TiRuNiAl (F-43m), Cu substitutional on Ni, 1 in 8
functional: r2SCAN meta-GGA
substitution energy E_sub: 0.8 eV

Mg3YNi8 (R3m), Cd substitutional on Mg (next to 4 Mg and 12 Ni), 1 in 12
functional: HISS
N(E) within ~0.4 eV of E_F: 0.530 states/eV per atom

YSc6N7 (Immm), neutral Sc vacancy (site 1 of 3), 28-atom cell, from the pure elements
functional: DFT (PBEsol)
defect formation energy: 9.9 eV

(110) CaBi2O4 surface (Fdd2), 8.2 Å film
functional: r2SCAN meta-GGA
VBM depth below vacuum: 4.1 eV

HfV3Bi2 (Cmcm)
functional: optPBE-vdW
remark: doubtful: it includes the strain energy of another functional's geometry
formation energy per atom: 0.1 eV per atom

Ru4BeSn7 (Imma), far pair
functional: r2SCAN meta-GGA
shortest Be–Be distance: 4.419 angstrom

(010) CdNiF4 surface (Cmmm), 10.4 Å film
functional: r²SCAN+rVV10
VBM depth below vacuum: 7.0 eV

SrCaLa2In4 (R-3m)
functional: HSE06 hybrid DFT
N(E) within ~0.4 eV of E_F: 0.546 states/eV per atom

NaHgSe (C2/m), neutral Na-on-Hg antisite, 24-atom cell, from the pure elements
functional: r2SCAN meta-GGA
defect formation energy: -0.2 eV

Na2Lu2SO3 (C2)
functional: PET-OMAD-S+D3(BJ) (machine-learned potential)
remark: doubtful: the cell's symmetry or starting geometry may have kept it from a lower structure
mean atomic volume: 15 Å³/atom

CdB2GeO6 (R-3)
functional: HSE06 hybrid DFT
theoretical largest energy gap near the Fermi level: 5.431 eV
theoretical energy of the lowest unoccupied state relative to the highest occupied state: 5.431 eV

(100) Y2ScGe2 surface (P4/mbm), 7.3 Å film
functional: r²SCAN+SOC
theoretical band gap: 0.0 eV

SnGe3O8 (P2/m), Cl substitutional on O (site 3 of 4), 1 in 32
functional: DFT (PBEsol)
theoretical largest energy gap near the Fermi level: 0.810 eV
theoretical energy of the lowest unoccupied state relative to the highest occupied state: 0.000 eV

(001) Ti4CSb2 surface (I4/mmm), 14.0 Å film
functional: r²SCAN+SOC
vacuum work function: 3.7 eV

TaCu, (101)-oriented film, about 10 Å thick ({221} on the underlying cubic axes), with Al for the outermost Cu
functional: HSE06 hybrid DFT
vacuum work function: 4.7 eV

K2AgSb (Cmcm), Se substitutional on Sb, 12.5% Se
functional: r²SCAN+D3(BJ)
remark: doubtful
cell spin magnetic moment: 0.161 Bohr magnetons
highest spin moment of any atom: 0.007 Bohr magnetons

Cs2TlH3F6 (C2/m)
functional: DFT (PBEsol)
mean interatomic distance between cesium and its 6 nearest neighbouring atoms: 2.976 angstrom
mean interatomic distance between thallium and its 6 nearest neighbouring atoms: 2.781 angstrom

Ca2FeSbO6 (P21/c), Co substituting for Fe, 1 in 4
functional: r2SCAN meta-GGA
remark: not the ground state
cell spin magnetic moment: 19 Bohr magnetons
highest spin moment of any atom: 4.068 Bohr magnetons

Sc6Bi2SbSe3 (C2/m)
functional: DFT (PBEsol)
compression modulus: 77 GPa

HfZrCSb (P-3m1), neutral C interstitial, 32-atom cell, from the pure elements
functional: HSE06 hybrid DFT
remark: doubtful: it includes the strain energy of another functional's geometry
defect formation energy: 2.1 eV

MgYAu4Zn2 (R-3m), Lu substitutional on Y, 1 in 4
functional: HISS
N(E) within ~0.4 eV of E_F: 0.297 states/eV per atom

MoCu5 (P4/mmm), Au substitutional on Cu (site 2 of 3), 1 in 45
functional: r2SCAN meta-GGA
substitution energy E_sub: 0.0 eV

Cd3ZnHgSeTe4 (Pm)
functional: PET-MAD-S 1.6 (machine-learned potential)
mean atomic volume: 33 Å³/atom

(100) Ba8La surface (I4/mmm), 6.3 Å film
functional: DFT (PBEsol)
γ_surf: 0.4 J/m²

TaSi2 (P3212), Mg substituting for Si, 1 in 18
functional: HSE06 hybrid DFT
N(E) within ~0.4 eV of E_F: 0.227 states/eV per atom

Mg6STeSe4 (C2/m)
functional: r2SCAN meta-GGA
polycrystalline shear wave velocity: 3.289 km s⁻¹
elastic Debye temperature θ_D: 393.4 K

YZn2Ga2 (I4/mmm)
functional: HSE06 hybrid DFT
remark: doubtful: it includes the strain energy of another functional's geometry
formation energy per atom: -0.5 eV per atom

Si5C (P2/m), neutral C vacancy, 24-atom cell, C-rich
functional: DFT (PBEsol)
defect formation energy: -0.1 eV

(100) CuIn surface (I4/m), 14.1 Å film
functional: HISS
N(E) within ~0.2 eV of E_F: 0.326 states/eV per atom

Y6In5Ga (Cmmm), (100) surface, 7.8 Å film
functional: r2SCAN meta-GGA
N(E) within ~0.2 eV of E_F: 1.027 states/eV per atom

Cd2Zn5S5Se2 (R3m)
functional: HSE06 hybrid DFT
theoretical largest energy gap near the Fermi level: 2.433 eV
theoretical energy of the lowest unoccupied state relative to the highest occupied state: 2.433 eV

(100) ScCoC2 surface (P4/nmm), 11.6 Å film
functional: HSE06 hybrid DFT
N(E) within ~0.2 eV of E_F: 0.123 states/eV per atom